Simulation summary

MgZnSi2O6 in Cm
functional: rSCAN
remark: doubtful: it includes the strain energy of another functional's geometry
E_form: -2.5 eV per atom